Calculated properties

DFT (r2SCAN) predicts that crystalline NbYC2 on amorphous HfO2 (remark: a learned potential made the glass) has a work function of the separated electrode of 4.014 eV and a W$_{sep}$ (unrelaxed) of 3.047 J/m2.